Simulation summary

wurtzite AlN doped with 8.33% Y on the cation sites, (0001) growth plane, 0% biaxial strain, disorder represented by a single quasi-random Al44Y4N48 supercell / PBEsol (remark: the same calculation in r2SCAN+rVV10 missed its lab check) / kt^2 10.0 %
2H-MoSe2, Al interstitial / HSE06 (remark: a lower state may be missing; this method missed its lab check on levels) / no-phonon line energy for electron trapping by the defect in charge state +2 1.04 eV / relaxation energy E_rel (electron capture, initial charge +2) 0.03 eV / emission maximum assuming radiative electron capture by a center of charge +2 1.00 eV / emission FWHM at 300 K for electron capture in charge state +2 0.10 eV
the gas-phase dissociative ionization e⁻ + Ta(O)H(OiPr)2 → TaO(OiPr)2⁺ + H + 2 e⁻ / r2SCAN-D4//ωB97X-D3(BJ) (remark: not checked against measurements) / thermochemical threshold at 0 K 10.34 eV
one cobalt atom on an unsupported 1T-TiS2 monolayer with two sulfur vacancies, one on each side, at the closest possible distance / rev-vdW-DF2 on r2SCAN+rVV10 geometries (remark: not checked against measurements; the empty opening is metastable) / energy barrier for passing through the monolayer from the landing site 1.50 eV / through-plane migration barrier across the sheet from the deepest site 1.64 eV
gas-phase reaction MnF2 → MnF + F / a collision-limit estimate on PBE0-D3(BJ) (remark: not checked against measurements) / log10 of an upper bound on the high-pressure rate constant in s⁻¹ at 200 °C -41.3 / log10 of an upper bound on the high-pressure rate constant in s⁻¹ at 300 °C -31.1 / log10 of an upper bound on the high-pressure rate constant in s⁻¹ at 400 °C -24.0
isolated Ir adatom on Ir(111) with 0.25 ML of In substituted into the surface layer / r2SCAN+rVV10 (remark: the added element's arrangement is assumed) / distance to the closest Ir atom at the transition state for the easiest surface hop 2.33 Å / vertical distance above the clean surface's outermost atom at the saddle of the minimum-barrier hop 1.39 Å / Bader charge at the transition state of the lowest-barrier hop -0.31 e / magnitude of the adatom's Hirshfeld magnetic moment (spin only) at the easiest hop's transition state 0.76 μB
diffusion of the W vacancy along the coincidence interface of tetragonal WSi2(110) with Ti-terminated TiN(111), 4:9 surface unit cells, twist angle 0.2°, in-plane strain in TiN of 1.2% and 0.4% / r2SCAN (remark: this method missed its lab check; an idealized interface) / migration barrier along [-111] 4.36 eV / migration barrier in the plane, perpendicular to [-111] 4.36 eV / minimum migration barrier over directions, relative to the bulk value -2.04 eV / migration barrier in the easiest direction minus the bulk's, plus the segregation energy -3.88 eV
SiH2(NHtBu)2 adsorbed on hydroxylated hexagonal La2O3(0001), with 10.0 OH per nm², undissociated, 0.83 molecules/nm² / r2SCAN+rVV10 (remark: one of several forms of this termination; the surface is metastable, as it has a lower form; a bond of the surface opens) / length of the shortest adsorbate-to-surface Si-La bond 3.56 Å / length of the shortest adsorbate-to-surface N-La bond 3.04 Å / length of the shortest adsorbate-to-surface H-La bond 2.44 Å / length of the shortest adsorbate-to-surface Si-O bond 1.73 Å / shortest H-bond distance r(H···N), surface O-H donor 2.11 Å / largest adsorption-induced change in Si-H bond length 0.148 Å